{"compound": "TiPt3Al2", "space_group": "Pmmm, no. 47", "method": "r²SCAN", "bulk modulus K [GPa]": 204}
{"compound": "C14H12CoN2O10", "space_group": "P-1", "method": "r²SCAN+rVV10 shifted to the HSE06 gap", "direct absorption onset at α = 1 μm⁻¹ [eV]": 2.78, "calculated absorption edge offset above Eg [eV]": 0.03, "direct absorption onset at α = 10 μm⁻¹ [eV]": 5.31, "absorption coefficient at 589 nm from direct transitions [per μm]": 0.00, "maximum theoretical PV efficiency for a 0.5-micrometer-thick absorber (direct absorption only) [%]": 6.2}
{"compound": "K3B5O8(OH)2", "space_group": "Fdd2, no. 43", "method": "r²SCAN", "splitting of the top two valence bands [eV]": 0.00}
{"compound": "In5Bi", "space_group": "C2/m, no. 12", "method": "r²SCAN", "ε″ (interband, 3 eV)": 7.0, "ε″ (interband, 5 eV)": 1.7}
{"compound": "SrZrO3", "space_group": "Imma, no. 74", "method": "r²SCAN", "elastic modulus c11 [GPa]": 279, "elastic modulus c12 [GPa]": 72.9, "elastic modulus c13 [GPa]": 114, "elastic modulus c22 [GPa]": 289, "elastic modulus c23 [GPa]": 95.3, "elastic modulus c33 [GPa]": 318}
{"compound": "La2Mg3Cu9", "space_group": "C222, no. 21", "method": "r²SCAN", "reflectivity for light of wavelength 450 nm [%]": 59, "reflectivity for light of wavelength 550 nm [%]": 58, "reflectivity for light of wavelength 633 nm [%]": 61, "reflectivity for light of wavelength 650 nm [%]": 63}
{"compound": "RbKZnPb", "space_group": "Amm2, no. 38", "method": "r²SCAN shifted to the HSE06 gap", "long-wavelength refractive index": 3.42, "clamped-ion dielectric permittivity ε(∞)": 11.7, "589 nm refractive index": 4.05, "optical birefringence (λ → ∞)": 0.722, "Δn(589 nm)": 2.474, "direct absorption onset at α = 1 μm⁻¹ [eV]": 0.80}
{"compound": "Na3Cr3USe8", "space_group": "R-3m, no. 166", "method": "r²SCAN", "mean Bader charge on sodium atoms [e]": 0.86, "mean Bader charge on chromium atoms [e]": 1.27, "mean Bader charge on uranium atoms [e]": 1.94, "mean Bader charge on selenium atoms [e]": -1.04}
{"compound": "Sc2Pd2Zn3", "space_group": "C2/m, no. 12", "method": "r²SCAN", "unscreened intraband plasma energy [eV]": 4.47, "lowest principal unscreened plasma frequency [eV]": 3.64, "position of the lowest plasmon resonance [eV]": 12.59, "plasmonic quality factor −ε1/ε2 at 633 nm": 0.44, "solar absorptance αs (opaque) [%]": 37, "luminous transmittance T_lum for a 10 nm thin film [%]": 33}
{"compound": "C24H40FeN2O4", "space_group": "P-1", "method": "r²SCAN+rVV10", "mean Bader charge on nitrogen atoms [e]": -1.22, "mean Bader charge on hydrogen atoms [e]": 0.10, "mean Bader charge on iron atoms [e]": 0.84, "mean Bader charge on carbon atoms [e]": 0.12, "mean Bader charge on oxygen atoms [e]": -1.29}
{"compound": "Y2Cu2SnSi", "space_group": "P-6m2", "method": "r²SCAN", "Sn 5p electron count per atom (filled states)": 3.4, "occupied Sn 5p band centre relative to EF [eV]": -2.60, "Si 3p electron count per atom (filled states)": 3.4, "occupied Si 3p band centre relative to EF [eV]": -2.69}
{"compound": "VTc2Se4", "space_group": "P1, no. 1", "method": "r²SCAN", "electronic DOS at the Fermi energy [per eV per atom]": 0.081}
{"compound": "Li2Be2O3", "space_group": "C2/c, no. 15", "method": "r²SCAN shifted to the HSE06 gap", "long-wavelength refractive index": 1.64, "clamped-ion dielectric permittivity ε(∞)": 2.70, "589 nm refractive index": 1.66, "optical birefringence (λ → ∞)": 0.016, "Δn(589 nm)": 0.017, "constringence": 85}
{"compound": "CaY5Au6", "space_group": "Cmmm, no. 65", "method": "r²SCAN", "absorption cross section per particle volume (C_abs/V) for a small sphere immersed in water, 400 to 700 nm [μm²/μm³]": 32, "absorption cross section per particle volume (C_abs/V) for a small sphere immersed in water, 700 to 1350 nm [μm²/μm³]": 5.9}
{"compound": "LiMnSb", "space_group": "P4/nmm, no. 129", "method": "r²SCAN", "mean Bader charge on lithium atoms [e]": 0.87, "mean Bader charge on manganese atoms [e]": 0.74, "mean Bader charge on antimony atoms [e]": -1.61}
{"compound": "BaMg2In4Al", "space_group": "R-3m, no. 166", "method": "r²SCAN", "hyperbolic window width [eV]": 0.00, "mean imaginary part of the interband dielectric function from 800 to 2500 nm": 57}